Calculated properties

Crystal  Space group  Case  Theory  Cell volume per atom [A^3/atom]
AgCu₂Al₃ intermetallic  Fmm2, No. 42  biaxially strained by -0.8% in the (001) plane  PET-OMat-S (machine-learned potential)  15.1
Ru₃Cu₃Al₂ intermetallic  R-3m, No. 166  -  PBE  13.5